Calculations on Li2Ce2Cu8Al7 in No. 12 with DFT-PBE yield a magnetic moment of 0.00 μB/atom.
Calculations on RbCoMn3O8 in No. 166 with r2SCAN+rVV10 (remark: the magnetic order is undecided) yield a magnetic moment of 0.69 μB/atom.
Calculations on Np2AsTe in No. 123 with DFT-PBE yield a magnetic moment of 2.13 μB/atom.
With DFT-PBE, we obtain for LiNdSb2 in No. 129 (remark: 4f moments left out) a magnetic moment of 0.00 μB/atom.
With r2SCAN+U, we obtain for K2Ti2O5 in No. 70 a magnetic moment of 0.00 μB/atom.
With r2SCAN+U, we obtain for La2FeVO6 in No. 2 (remark: the magnetic order is undecided) a magnetic moment of 0.00 μB/atom.
With r2SCAN+U+rVV10, we obtain for CsCrWCl6 in No. 8 a magnetic moment of 0.00 μB/atom.
Calculations on Pb2FeSbO6 in No. 5 with DFT-r2SCAN yield a magnetic moment of 0.00 μB/atom.
With r2SCAN+U, we obtain for TlFeO2 in R3 a magnetic moment of 0.00 μB/atom.
With DFT-HSE06, we obtain for Na2CoO3 in No. 36 a magnetic moment of 0.00 μB/atom.
Calculations on RbPO3 in P21/c with DFT-r2SCAN yield a magnetic moment of 0.00 μB/atom.
With r2SCAN+D3, we obtain for (NHCl2)(Cl2) in No. 12 a magnetic moment of 0.00 μB/atom.
With DFT-r2SCAN, we obtain for RbClO4 in No. 52 a magnetic moment of 0.00 μB/atom.
Calculations on Ca2CdN2 in No. 139 with DFT-r2SCAN yield a magnetic moment of 0.00 μB/atom.
Calculations on Na2BeSi5O12 in No. 82 with DFT-r2SCAN yield a magnetic moment of 0.00 μB/atom.
With r2SCAN+rVV10, we obtain for GaZrTe in No. 164 a magnetic moment of 0.00 μB/atom.
With DFT-r2SCAN, we obtain for Cs3BiF6 in Fm-3m a magnetic moment of 0.00 μB/atom.
Calculations on LaYBi in No. 139 with DFT-r2SCAN yield a magnetic moment of 0.59 μB/atom.
With r2SCAN+rVV10, we obtain for K2PdBrF3 in No. 28 a magnetic moment of 0.00 μB/atom.
With DFT-PBE, we obtain for TaSe2 in No. 194 a magnetic moment of 0.00 μB/atom.
Calculations on BeSnF4 in P21/m with rev-vdW-DF2 yield a magnetic moment of 0.00 μB/atom.
Calculations on ZrFe6Sn6 in No. 191 with r2SCAN+rVV10 yield a magnetic moment of 0.00 μB/atom.
Calculations on LiMgRhCl6 in No. 146 with DFT-r2SCAN yield a magnetic moment of 0.00 μB/atom.
Calculations on NaSO2 in No. 13 with r2SCAN+rVV10 yield a magnetic moment of 0.00 μB/atom.
With DFT-PBE, we obtain for Co7Ni in No. 229 a magnetic moment of 1.60 μB/atom.
With DFT-r2SCAN, we obtain for Li2Ag4O3 in No. 12 a magnetic moment of 0.00 μB/atom.
Calculations on ordered La2Sn4.5Ge0.5 in No. 38 with DFT-r2SCAN yield a magnetic moment of 0.00 μB/atom.
With DFT-PBEsol, we obtain for powellite (CaMoO4) a magnetic moment of 0.00 μB/atom.
Calculations on Ba2Mn3ZnAs4 in C222 with DFT-r2SCAN yield a magnetic moment of 0.50 μB/atom.
Calculations on Eu2Si in No. 62 with DFT-r2SCAN yield a magnetic moment of 4.67 μB/atom.
With DFT-r2SCAN, we obtain for Lu4O5S in No. 15 a magnetic moment of 0.00 μB/atom.
With r2SCAN+rVV10, we obtain for SrAl2Se4 in Ama2 a magnetic moment of 0.00 μB/atom.